First-principles data

| compound | space group | functional | remark | result |
|---|---|---|---|---|
| tetragonal Rh2CdSi | P4/mmm, No. 123 | r2SCAN meta-GGA | - | G 76 GPa; Young's modulus 200 GPa |
| hexagonal WC(11-20)/orthorhombic MgTi2O5(001) interface, lattice match 2 | - | r2SCAN+rVV10 | this method failed a lab check: work of separation | interface separation energy 1.67 J/m² |